Calculated properties

Within HSE06, Al on Ga's site near the interface of amorphous Al2O3 on β-Ga2O3(-201) (depth 2.3 Å in β-Ga2O3 (from interface 1)) (remark: one site in one model; shallow levels aren't counted) is found to have a stable charge across the gap of β-Ga2O3 of 0.00 e.
Within r²SCAN, Sn on Ga's site near the interface of amorphous SiO2 on β-Ga2O3(-201) (2.6 Å into the β-Ga2O3 from interface 1) (remark: one site in one model; shallow levels aren't counted) is found to have a stable charge across the gap of β-Ga2O3 of 1 e.